DFT results

1. alpha-quartz silicon dioxide in P3₁21, No. 152: r2SCAN meta-GGA structural energy difference relative to the P6222 form -10.34 meV atom⁻¹
2. tetragonal WSi2 in I4/mmm: SevenNet-0 (machine-learned potential) structural energy difference relative to the P6222 form -34.17 meV atom⁻¹
3. titania in P3₁21, No. 152: GFN1-xTB (tight binding) structural energy difference relative to the P6222 form 0.00 meV atom⁻¹